DFT results

r2SCAN+U gives a neutral O vacancy in CaMnGeO4 [Pnma] (O-rich) a defect formation energy of 3.96 eV. DFT (r2SCAN) gives a neutral Si vacancy in Bi4Si3O12 [I-43d] (Si-rich) a defect formation energy of 12.55 eV. r2SCAN+rVV10 gives a neutral vacancy on the Te sublattice in RbInTe<sub>2</sub> [I4/mcm, no. 140] (Te-rich) a defect formation energy of 2.38 eV. DFT (r2SCAN) gives a neutral vacancy on the Sn sublattice in SnTe [R3m, no. 160] (Sn-rich) a defect formation energy of 0.22 eV.